## 2H-AlN
PBEsol results
formation energy: -1.5 eV/atom
observed: formation enthalpy -76.1 kcal/mol, or -1.65 eV/atom (298 K, dissociation pressure)

## chromium iron phosphide CrFe2P in I-4, #82
PBE results
formation energy: -0.3 eV/atom

## ordered Cd0.5Zn0.5S in P-4m2, #115
PBE results
formation energy: -0.7 eV/atom

## strontium iron vanadium oxide SrFe3V4O12 in C2/m, #12
PBE+U results
formation energy: -2.3 eV/atom